First-principles data

Compound & Space group & System & Method & Remark & Formation energy [eV] \\
\hline
double perovskite CaHe$_{2}$ZrF$_{6}$ & - & neutral He-site vacancy (V$_\text{He}$), relative to the pure elements, supercell of 40 atoms & DFT (PBEsol) & - & 0.0 \\
NbMnAu2 & P4/mmm & neutral Au vacancy, 32-atom cell, from the pure elements & DFT (PBEsol) & - & 1.9 \\
tetragonal CoFeBaP$_{2}$ & I$\bar{4}$m2, tetragonal & neutral Co-site vacancy (V$_\text{Co}$), relative to the pure elements, supercell of 25 atoms & hybrid DFT (HSE06) & doubtful: it includes the strain energy of another functional's geometry & 1.6 \\
cubic RuTiK$_{2}$O$_{6}$ & Fm$\bar{3}$m, cubic & neutral B at an interstitial site (B$_\text{i}$), relative to the pure elements, supercell of 40 atoms & hybrid DFT (HSE06) & doubtful: it includes the strain energy of another functional's geometry & -4.9 \\
tetragonal PtRhScY & P4mm, tetragonal & neutral Pt-site vacancy (V$_\text{Pt}$), relative to the pure elements, supercell of 32 atoms & SevenNet-0 (machine-learned potential) & - & 2.3 \\
HfTaS2Se2 & P3m1, #156 & neutral sulfur on the selenium site (S_Se) (next to 3 Hf), 24-atom cell, from the pure elements & HSE06+D3(BJ) & doubtful: it includes the strain energy of another functional's geometry & -0.5 \\
monoclinic TiHf$_{6}$C$_{5}$N$_{2}$ & Cm, monoclinic & neutral Hf-site vacancy (V$_\text{Hf}$) (site 1 of 6), relative to the pure elements, supercell of 42 atoms & PET-OMat-S (machine-learned potential) & - & 7.5 \\
Pt2Al & I4/mmm & neutral Al vacancy, 27-atom cell, Al-rich & DFT (PBEsol) & doubtful & 2.7 \\